crystal & symmetry & case & functional & remark & result & lab value \\
\hline
H$_{2}$S$_{3}$ & Fdd2, orthorhombic & - & r2SCAN+D4 & - & net moment 0.00 μB/atom & - \\
Ti$_{5}$Ge$_{3}$ & P6$_{3}$/mcm, hexagonal & - & PBEsol+DMFT at 600 K with a fixed double counting, paramagnetic & - & paramagnet's gap by DMFT 0.0 eV; mass enhancement by DMFT 1.25; electronic heat capacity coefficient γ by DMFT, per formula unit 16.1 mJ/(mol K²); largest instantaneous local moment along one axis by DMFT 1.65 μB; paramagnet's largest lasting local moment along one axis by DMFT 0.19 μB & band gap 0 eV (metallic, no gap) \\
orthorhombic BeSiN$_{2}$ & Pna2$_{1}$, orthorhombic & - & diffusion Monte Carlo on cohesion (with LDA's fixed nodes, against r2SCAN) & - & correction by diffusion Monte Carlo to the cohesive energy -0.01 eV per atom & - \\
HfCaN$_{2}$ & R-3m, rhombohedral & - & HSE06, on r2SCAN's cells & - & HSE06 gap's slope with pressure -10.7 meV per GPa; slope of the HSE06 band gap with the logarithm of the volume 1.96 eV & - \\
Ir$_{3}$Fe & Pm-3m, cubic & - & r2SCAN+DMFT at 600 K with a fixed double counting & - & magnetic ions' share of the states at the poorer edge of the gap by DMFT, taken as 0 if there is no gap or a wide band sets it 0.00 % & - \\
fluorite-type SrCl$_{2}$ & - & - & DFT-HSE06 & - & calculated band gap 6.59 eV & band gap 7.5 eV \\
Li$_{2}$InHP$_{2}$O$_{8}$ & P2$_{1}$, monoclinic & - & DFT-r2SCAN & - & net moment 0.00 μB/atom & - \\
MgHgSn2P4 & I-4 & (211) surface & DFT-r2SCAN & - & surface energy 0.68 J/m2 & - \\
Ba2NdRuO6 & C2/m & - & DFT-HSE06 & 4f levels left out & calculated least direct gap 2.45 eV; calculated band gap with spin-orbit coupling 2.32 eV & - \\
Ga$_{2}$BaSiS$_{6}$ & P1, triclinic & - & DFT-HSE06 & - & energy of formation -1.17 eV/atom & - \\
SrC$_{2}$-I & - & - & DFT-r2SCAN & - & net moment 0.00 μB/atom & - \\
Bi$_{2}$AgPt & P-3m1, trigonal & - & r2SCAN+rVV10 & - & density 12.41 g/cm³; energy above competing phases 67 meV/atom; cohesive energy 3.74 eV/atom; states at Fermi level 0.34 per eV per atom & - \\